Task: estimate the DFT-r2SCAN result for HfAg (P4/nmm).
Answer: calculated band gap 0.00 eV

Task: estimate the DFT-HSE06 result for Mn3NNi (P-4m2, #115).
Answer: density of states within about 0.4 eV of the Fermi level 0.241 states/eV per atom and largest spin moment on one atom 3.743 μB

Q: What does DFT-r2SCAN give for CaO4Rb2Th (P2/m, #10) ((010) biaxial strain, ε = +1.2%)?
A: The static dielectric constant is 14.0.

Q: What does GAM give for Al5As3In2N4 (R3m, #160)?
A: The calculated band gap is 0.00 eV.

Task: estimate the DFT-PBEsol result for Al3InLa3Mg2Y3 (Imm2, #44).
Answer: formation energy -0.33 eV/atom

Task: estimate the PET-OMat-S (machine-learned potential) result for Al3AuCa3Ge2 (P-62m, #189).
Answer: lowest optical phonon at the zone centre (negative if imaginary) 89.73 cm⁻¹

Q: What does PET-OMAD-S (machine-learned potential) give for Cs2BaCaZnSe4 (Cm) (+3% biaxial strain in the (010) plane, other dimensions held)?
A: The energy relative to the unstrained cell is 6.140 meV/atom and the mean in-plane stress, positive in tension is 0.827 GPa.

Q: What does r2SCAN+D3(BJ) give for BiIZn (Cmcm, #63) (-0.8% axial strain in the [001] direction)?
A: The lowest optical phonon at the zone centre (negative if imaginary) is 12.60 cm⁻¹.

Q: What does PET-MAD-S 1.6+D3(BJ) (machine-learned potential) give for BeHgS2 (P-4m2, #115)?
A: The formation energy is -0.72 eV/atom.

Q: What does DFT (LDA) give for BeZnCdS2Se (P21)?
A: The hole mass (harmonic mean over directions) is 0.376 m_e and the energy of mixing from Be2CdS2Se and Zn2CdS2Se in the Cmc21 structure is 1.697 meV/atom.

Q: What does r2SCAN+D3(BJ)-ATM+SOC give for CuIn3Sc3Si2 (P-62m, #189)?
A: The density of states within about 0.2 eV of the Fermi level is 0.531 states/eV per atom.

Task: estimate the HSE06+D3(BJ) result for AsInS3 (C2/m, #12) (at the lattice parameters of InSbS3).
Answer: calculated smallest direct gap 1.750 eV